formula, space group, case, experimental value, theory, result
Ag5Al6, C2/m, spin-orbit: if heavy, -, r2SCAN meta-GGA, "logarithmic average phonon frequency ω_log 14.2 meV; London magnetic penetration depth of the defect-free crystal (r2SCAN plus any SOC correction) 38 nm; clean-limit coherence length (r2SCAN, with any SOC correction) 2826 nm; λ⟨ω²⟩ (r2SCAN, with any SOC correction) 177 meV²"
Ag2Ga2Te3Se, No. 5, -, -, HSEsol, calculated energy gap 1.21 eV
Ti2VO4, Cmmm, -, -, r2SCAN+U, shear modulus 94 GPa; Young's modulus 238 GPa
LaMg4Rh2, No. 136, -, -, r2SCAN meta-GGA, net magnetization 0.00 Bohr magnetons per atom
BaPrBi, I4/mmm, -, -, r2SCAN meta-GGA, B0 32 GPa
Mg4TeSe3, P-43m, -, -, an optimally tuned hybrid with spin-orbit coupling, calculated energy gap 3.80 eV
BaCeN2, No. 194, -, -, r2SCAN meta-GGA, net magnetization 0.00 Bohr magnetons per atom
InGeSe, No. 166, -, -, perturbation theory (r2SCAN), high-frequency dielectric constant used as input to AMSET 9.5
CeU3O8 (110) surface, No. 65, -, -, r2SCAN meta-GGA, surface energy per unit area 0.85 J/m2
monoclinic AgSbS2, No. 15, -, band gap 1.7 eV (miargyrite), HSE06 hybrid DFT, calculated minimum direct energy gap 2.16 eV
CaC, C2/m, -, -, vdW-DF-cx, net magnetization 0.00 Bohr magnetons per atom
Ir3Si, No. 140, -, "formation enthalpy -36.7 kcal/mol, or -0.398 eV/atom (298 K)", DFT (PBEsol), formation enthalpy -0.41 eV atom⁻¹